{"compound": "zinc blende GaN with Zn on 4.17% of the cation sites and Ti on 4.17% of the cation sites", "system": "stress-free, one quasi-random Ga44Zn2Ti2N48 cell", "method": "r2SCAN+rVV10", "N effective coordination number": 4.0, "average length of bonds to N [angstrom]": 1.946}
{"compound": "NH3(ads) on Ir(111) with an initial EtCp coverage of 1.9 per nm²", "system": "periodic surface cell of 1.61 square nanometres", "method": "rev-vdW-DF2", "minimum bond length from adsorbed-species nitrogen to surface iridium [angstrom]": 2.15, "N–H bond length in the adsorbate [angstrom]": 1.03}